VMnB₄ (I4̄m2, tetragonal) was studied in DFT-r2SCAN, where its reflectance (450 nm) equals 50 %, its reflectance (550 nm) equals 53 %, its reflectance (633 nm) equals 55 % and its reflectance (650 nm) equals 56 %. NiHf₄S₈ (C2/m, monoclinic) was studied in DFT-r2SCAN, where its volume equals 19.9 Å³ per atom. ScFe₆Ge₄ (R3̄m, rhombohedral) was studied in DFT-r2SCAN, where its log moment slope with log volume equals 0.66 and its hydrostatic bulk modulus equals 139 GPa. Within r2SCAN + SOC, BaCaYSbO₆ (F4̄3m, cubic) is found to have a r2SCAN gap with the coupling of 4.45 eV.